DFT results

crystal, method, remark, result
"Fm-3m LaN(100) on Pm-3m SrTiO3(100), fit 3", r²SCAN+rVV10 with HSE06 band edges, -, VBO (LaN relative to SrTiO3) 1.35 eV; CBO (LaN relative to SrTiO3) -1.34 eV
F-43m LuNiSb(110) on Fm-3m HfO2(110), r²SCAN+rVV10 with HSE06 band edges, -, VBO (LuNiSb relative to HfO2) 4.55 eV; CBO (LuNiSb relative to HfO2) -0.535 eV
trigonal SrMg2As2(0001)/rhombohedral YOF(0001) heterointerface, r²SCAN+rVV10 with HSE06 band edges, -, VBO (SrMg2As2 relative to YOF) 4.56 eV; CBO (SrMg2As2 relative to YOF) -0.241 eV
cubic CeO2(111)/cubic Li2O(111) heterointerface, r²SCAN+rVV10 with HSE06 band edges, -, VBO (CeO2 relative to Li2O) -1.79 eV; CBO (CeO2 relative to Li2O) -4.98 eV
tetragonal Bi2O2Se(112)/monoclinic TiS3(101) heterointerface, r²SCAN+rVV10 with HSE06 band edges, -, VBO (Bi2O2Se relative to TiS3) 0.226 eV; CBO (Bi2O2Se relative to TiS3) 0.0881 eV
cubic HfO2(110)/monoclinic InTaO4(010) heterointerface, r²SCAN+rVV10 with HSE06 band edges, -, VBO (HfO2 relative to InTaO4) 1.00 eV; CBO (HfO2 relative to InTaO4) 1.07 eV
cubic LiI(110)/triclinic Mg2V2O7(001) heterointerface, r²SCAN+rVV10 with HSE06 band edges, -, VBO (LiI relative to Mg2V2O7) 2.57 eV; CBO (LiI relative to Mg2V2O7) 3.31 eV
I-42d CuAlS2(101) on Fd-3m Ge(110), r²SCAN+rVV10 with HSE06 band edges, -, VBO (CuAlS2 relative to Ge) -1.49 eV; CBO (CuAlS2 relative to Ge) 0.976 eV
tetragonal ThOSe(001)/cubic InP(110) heterointerface, r²SCAN+rVV10 with HSE06 band edges, -, VBO (ThOSe relative to InP) -0.609 eV; CBO (ThOSe relative to InP) -0.680 eV
rhombohedral GeSb2Te4(0001)/rhombohedral BaTiF6(11-20) heterointerface, r²SCAN+rVV10 with HSE06 band edges, -, VBO (GeSb2Te4 relative to BaTiF6) 5.98 eV; CBO (GeSb2Te4 relative to BaTiF6) -0.430 eV
tetragonal SrBr2(001)/cubic InP(100) heterointerface, r²SCAN+rVV10 with HSE06 band edges, -, VBO (SrBr2 relative to InP) -2.53 eV; CBO (SrBr2 relative to InP) 1.59 eV
Fm-3m Rb2O(111) on F-43m GaAs(111)B, r²SCAN+rVV10 with HSE06 band edges, -, VBO (Rb2O relative to GaAs) -0.776 eV; CBO (Rb2O relative to GaAs) 0.665 eV
monoclinic Cu2SiSe3(010)/rhombohedral RbDyO2(10-14) heterointerface, r²SCAN+rVV10 with HSE06 band edges, 4f levels left out, VBO (Cu2SiSe3 relative to RbDyO2) 1.80 eV; CBO (Cu2SiSe3 relative to RbDyO2) -1.82 eV
cubic ErNiSb(110)/tetragonal CuGaSe2(110) heterointerface, r²SCAN+rVV10 with HSE06 band edges, 4f levels left out, VBO (ErNiSb relative to CuGaSe2) 0.550 eV; CBO (ErNiSb relative to CuGaSe2) -0.416 eV
tetragonal Ba2CaWO6(001)/cubic CaS(100) heterointerface, r²SCAN+rVV10 with HSE06 band edges, -, VBO (Ba2CaWO6 relative to CaS) -2.17 eV; CBO (Ba2CaWO6 relative to CaS) -1.32 eV
orthorhombic MoO3(100)/rhombohedral KSmS2(10-14) heterointerface, r²SCAN+rVV10 with HSE06 band edges, 4f levels left out, VBO (MoO3 relative to KSmS2) -2.52 eV; CBO (MoO3 relative to KSmS2) -2.41 eV
R-3m LaSb5O12(10-14) on I-42d CuGaS2(110), r²SCAN+rVV10 with HSE06 band edges, -, VBO (LaSb5O12 relative to CuGaS2) -0.890 eV; CBO (LaSb5O12 relative to CuGaS2) 1.63 eV
SiO2(110) [I-42d]/tetragonal Sm2O2Te(101) heterointerface, r²SCAN+rVV10 with HSE06 band edges, 4f levels left out, VBO (SiO2 relative to Sm2O2Te) -4.24 eV; CBO (SiO2 relative to Sm2O2Te) 1.56 eV
tetragonal SrZnF4(001)/tetragonal ZrO2(100) heterointerface, r²SCAN+rVV10 with HSE06 band edges, -, VBO (SrZnF4 relative to ZrO2) -2.85 eV; CBO (SrZnF4 relative to ZrO2) -0.887 eV
"P42/nmc HfO2(001) on Pm-3m SrZrO3(100), fit 2", r²SCAN+rVV10 with HSE06 band edges, -, VBO (HfO2 relative to SrZrO3) -1.09 eV; CBO (HfO2 relative to SrZrO3) 0.369 eV
"Pm-3m BaZrO3(100) on Fd-3m Si(110), fit 2", r²SCAN+rVV10 with HSE06 band edges, -, VBO (BaZrO3 relative to Si) -2.41 eV; CBO (BaZrO3 relative to Si) 1.16 eV
cubic CdTe(110)/monoclinic SrNb2O6(010) heterointerface, r²SCAN+rVV10 with HSE06 band edges, -, VBO (CdTe relative to SrNb2O6) 2.89 eV; CBO (CdTe relative to SrNb2O6) -0.329 eV
hexagonal Si3N4(0001)/cubic K2O(111) heterointerface, r²SCAN+rVV10 with HSE06 band edges, -, VBO (Si3N4 relative to K2O) 3.15 eV; CBO (Si3N4 relative to K2O) 5.73 eV
"HfO2(100) [Pca2_1]/cubic BN(100) heterointerface, fit 2", r²SCAN+rVV10 with HSE06 band edges, -, VBO (HfO2 relative to BN) -1.59 eV; CBO (HfO2 relative to BN) -1.34 eV